Simulation summary

In2GaSb3 [Pm] | r2SCAN | average volume per atom: 33.1 A^3/atom